We ran DFT-LDA on a neutral indium-on-arsenic antisite defect (site 2 of 2) in In6P2As3Sb (#115) (24 atoms per supercell, pure elements as reference) (remark: doubtful: it includes the strain energy of another functional's geometry) and found that its formation energy is 1.9 eV. When a (0 0 1)-oriented PbAl2TiO6 surface (#15) (d_slab = 8.3 Å) is calculated with HSE06 hybrid DFT, the ionization energy is 6.7 eV. When ordered AgAl0.5Ga0.5S0.5Te1.5 (#1) is calculated with OFR2, the volume is 27 Å³ per atom. We ran HSE06 hybrid DFT on a substitutional yttrium impurity at the lanthanum site (site 2 of 2) in La5GaTe8 (#82) (on 1 of 10 sublattice sites) (remark: doubtful: it includes the strain energy of another functional's geometry) and found that its substitution energy is 0.7 eV. When a neutral oxygen-site vacancy (site 2 of 2) in BaMoO3 (#166) (supercell size: 30 atoms) is calculated with r2SCAN meta-GGA (remark: doubtful), the mean outward shift of the defect site's first shell of neighbours is -0.119 Å and the largest shift of a host atom is 0.248 Å. We ran MACE-MPA-0 (machine-learned potential) on a substitutional potassium impurity at the lanthanum site (3-fold site) in La5Pt2Sn (#69) (on 1 of 20 sublattice sites) and found that its substitution energy is 1.3 eV. We ran HSE06 hybrid DFT on a substitutional antimony impurity at the boron site in low-pressure Mg3BN3 (on 1 of 6 sublattice sites) (remark: doubtful: it includes the strain energy of another functional's geometry) and found that its substitution energy is 5.1 eV. When ZrCuSi2 (#129) is calculated with PET-OMAD-S (machine-learned potential), the formation energy is -0.6 eV per atom.